According to DFT (r2SCAN), the (100) surface of Zr2Ta2WC5 [C2/m] (9.2 Å film) has an average nearest-neighbor distance of 2.106 Å, a film thickness (nucleus to nucleus) of 7.968 Å and a shortest interatomic distance of 1.882 Å.
At the r2SCAN+D3(BJ) level, a sheet of NbMoS2Se2 [C2/m] (2 layers) shows an average nearest-neighbor distance of 2.458 Å, a vertical distance between the top and bottom atoms of 9.745 Å and a mean interlayer distance of 6.289 Å.
According to DFT (r2SCAN), the orthorhombic intermetallic SrIrIn2(001) surface [Cmcm] (16.1 Å film) has an average nearest-neighbor distance of 2.820 Å, a film thickness (nucleus to nucleus) of 15.03 Å and a shortest interatomic distance of 2.677 Å.
At the DFT (r2SCAN) level, the hexagonal intermetallic YPt2Al(11-20) surface [P63/mmc] (10.8 Å film) shows an average nearest-neighbor distance of 2.629 Å, a film thickness (nucleus to nucleus) of 8.568 Å and a shortest interatomic distance of 2.518 Å.
At the DFT (PBEsol) level, a film, in (110) orientation, of intermetallic Sr4Mg3 (about 9 Å thick, with Zn for the outermost Mg) shows an average nearest-neighbor distance of 3.226 Å, a vertical distance between the top and bottom atoms of 6.087 Å and a substituent–host NN distance in the slab of 2.840 Å.
According to DFT (PBEsol), the orthorhombic intermetallic Mn2Pt6Ni(001) surface [Fmmm] (11.6 Å film) (remark: not the ground state) has an average nearest-neighbor distance of 2.593 Å, a film thickness (nucleus to nucleus) of 9.617 Å and a shortest interatomic distance of 2.556 Å.
According to DFT (r2SCAN), the (010) surface of LaCo2Ga5 [Immm] (17.1 Å film) has an average nearest-neighbor distance of 2.426 Å, a film thickness (nucleus to nucleus) of 16.11 Å and a shortest interatomic distance of 2.254 Å.
At the DFT (r2SCAN) level, the tetragonal intermetallic VCo3Ni4(100) surface [I4/mmm] (8.6 Å film) (remark: doubtful) shows an average nearest-neighbor distance of 2.416 Å, a film thickness (nucleus to nucleus) of 7.099 Å and a shortest interatomic distance of 2.377 Å.